DFT results

Formula; Space group; Case; Method; E_surf [J m⁻²]
Sc2Mn3Ru; C2/m; (001) facet, outermost layer half a layer of Ru, subsurface Sc; r2SCAN meta-GGA; 2.1
C6H2Cl3OTl; C2/c; (10-1) facet, outermost layer H, subsurface Cl; r²SCAN+rVV10; 0.1